{"formula": "gaseous Ti(SMe)4⁺", "case": "doublet, rearranged, cation of: tetrakis(methanethiolato)titanium", "xc": "ωB97X-D3(BJ)", "shortest Ti-S distance [Å]": 2.198}